Computed values

Task: estimate the one-shot HSE06 on r²SCAN+rVV10 orbitals and geometries result for a free-standing (112)-oriented anatase TiO2 film (I41/amd, 6 cation layers thick) (1 O removed per 29 Å² of each surface, with 2 Cl added in place of each) (remark: not checked against measurements; the k-mesh can miss a band edge).
Answer: ionisation energy (mean of both faces) 8.62 eV

Task: estimate the harmonic transition-state theory on r²SCAN+rVV10//rev-vdW-DF2 result for the reaction CH2C(C)O* → CHC(C)O* + H* on Mo(110) (remark: the same calculation in rev-vdW-DF2 missed its lab check on barriers).
Answer: log10 of the forward rate constant in s⁻¹ (200 °C) 3.5, log10 of the forward rate constant in s⁻¹ (300 °C) 5.2, log10 of the forward rate constant in s⁻¹ (400 °C) 6.3 and log10 of the backward rate constant in s⁻¹ (300 °C, per site at unit coverages) 3.9

Task: estimate the PBE0-D3(BJ)//ωB97X-D3(BJ) result for the addition reaction MoOCl3 + NH3 → Mo(NH2)(OH)Cl3 in the gas phase (remark: not checked against measurements).
Answer: reaction enthalpy at 298 K -8.7 kJ/mol

Q: What does r²SCAN with HSE06 band edges give for Ru_Y in cubic O3Y2 (site 8a, first shell 6 × O at 2.28 Å on average, in the dopant's best-case growth limit, with Ru at 0 eV and Y at -6.8 eV versus their elemental reference phases) (remark: not checked against measurements)?
A: The formation energy with Fermi level in mid gap is 1.36 eV.